1. R-niobia, +0.75% equibiaxial strain in (100): r²SCAN+rVV10 hole mass (harmonic mean over directions) 1.921 m_e, energy relative to the unstrained cell 1.186 meV/atom, mean in-plane stress, positive in tension 1.757 GPa
2. LaFe2Sn [P63/mmc, No. 194]: PBEsol elastic constant C44 28.89 GPa, Poisson's ratio (Hill average) 0.314, longitudinal speed of sound in a polycrystal 4.189 km/s, transverse speed of sound in a polycrystal 2.181 km/s, elastic Debye temperature 264.8 K
3. LaYCN2O2 [P3m1, No. 156]: r2SCAN formation energy -2.4 eV per atom
4. CaNiSb2 [P4/nmm, No. 129]: HSE06 (remark: doubtful: it includes the strain energy of another functional's geometry) formation energy -0.6 eV per atom
5. TiNiAl6 [C2], -2.4% uniaxial strain along [100]: CHGNet 0.3.0 (machine-learned potential) volume 15 Å³ per atom
6. Pd6AuCu [P4/mmm, No. 123]: HSE06 (remark: doubtful) density of states within about 0.2 eV of the Fermi level 0.754 states/eV per atom
7. fcc neptunium dihydride, +2.4% (001) biaxial strain, out-of-plane dimension fixed: TASK (remark: not the ground state) density of states within about 0.2 eV of the Fermi level 1.279 states/eV per atom, mean Fermi velocity 1.507 10⁵ m/s, spin polarisation near the Fermi level 82.67 %, largest spin moment on one atom 4.110 μB
8. YTaN2O [Ima2, No. 46]: PBEsol bulk modulus 225 GPa
9. InAl2P2Bi [Imm2, No. 44]: HSE06 volume 25 Å³ per atom
10. NdOI [P4/nmm, No. 129]: rVV10+SOC magnetic moment 1.0 μB per atom
11. IrRhPb4 [P4/mmm]: PET-OMat-S (machine-learned potential) volume 25 Å³ per atom
12. CaSbO3 [R-3, No. 148]: r2SCAN calculated band gap 1.9 eV